Computed values

formula  system  theory  remark  result
(111) CaF₂ surface  ligand transfer F* + AlCl(CH3)2 → Cl* + AlF(CH3)2, which hands Cl to a top Ca atom (originally bonded to 7 F), A = 1.52 nm² per surface cell  transition-state theory on r2SCAN+rVV10  this method missed its lab check on barriers; a higher saddle may lie on the way; a lower path may exist; the products lie above the transition state  log10 of the rate constant (s⁻¹) from the adsorbed state at 150 °C 1.7; log10 of the rate constant (s⁻¹) from the adsorbed state at 250 °C 3.8; log10 of the rate constant (s⁻¹) from the adsorbed state at 350 °C 5.2
hydrogen-terminated Si(110) surface  reaction Si3H8(g) + H* → Si2H5* + SiH4(g) (exchange with a surface group; the molecule's Si atom gives one of its own H atoms to the leaving group, and takes the surface's) at a surface Si atom, lateral cell area of 1.25 nm²  transition-state theory on ωB97M-V//r2SCAN+rVV10  not checked against measurements  log10 of the rate constant in s⁻¹ from the adsorbed state at 800 °C 4.4; log10 of the rate constant in s⁻¹ from the adsorbed state at 1000 °C 5.6
(001)-(2×1) surface of Ge with a Si surface layer one atom thick, clean away from the reaction site  reaction H* + H* → H2(g) (recombinative desorption) at neighbouring atoms of two dimers in one row (Si-H and Si-H), lateral cell area of 2.56 nm²  transition-state theory on r2SCAN+rVV10  this method missed its lab check on barriers; a bare dimer is flat rather than buckled in some state; a state with two lone dangling bonds may have a lower, spin-polarized form  log10 of the rate coefficient for crossing the barrier, in s⁻¹, at 300 °C -5.7; log10 of the rate coefficient for crossing the barrier, in s⁻¹, at 400 °C -2.7; log10 of the rate coefficient for crossing the barrier, in s⁻¹, at 500 °C -0.6
silanol-terminated SiO₂(101) in the α-cristobalite structure, αOH = 4.9 OH/nm² (single silanols only)  reaction O-H* + SiMe3Cl → O-SiMe3* + HCl (first ligand exchange), lateral cell area of 1.63 nm²  transition-state theory on rev-vdW-DF2//r2SCAN+rVV10  r2SCAN+rVV10 missed its lab check on barriers  log10 of the rate constant in s⁻¹ from the adsorbed state at 300 °C 2.8; log10 of the rate constant in s⁻¹ from the adsorbed state at 400 °C 4.1